DFT results

| Compound | Space group | Theory | Result |
|---|---|---|---|
| trigonal Ge7Sn | P3m1 | PBEsol | density ρ 5.369 g cm⁻³; average distance from each atom to its closest neighbor 2.483 angstrom; cell length a 4.081 angstrom; cell length c 13.45 angstrom; average distance from the Sn site to its 4 nearest neighbors 2.584 angstrom |
| orthorhombic InGaTe2 | Pmn21 | PBEsol | density ρ 6.735 g cm⁻³; average distance from each atom to its closest neighbor 2.754 angstrom; cell length a 4.267 angstrom; b 4.388 angstrom; cell length c 11.58 angstrom; average distance from the Te site to its 3 nearest neighbors 2.884 angstrom |
| monoclinic CsYAl8 | C2/m | LDA | density ρ 3.416 g cm⁻³; average distance from each atom to its closest neighbor 2.734 angstrom; cell length a 11.99 angstrom; b 4.410 angstrom; cell length c 8.619 angstrom; lattice parameter β (conventional cell) 111.0 deg |
| rhombohedral In4GaSb2As3 | R3m | PBE | density ρ 5.309 g cm⁻³; average distance from each atom to its closest neighbor 2.688 angstrom; cell length a 4.447 angstrom; cell length c 54.62 angstrom; average distance from the Sb site to its 4 nearest neighbors 2.792 angstrom |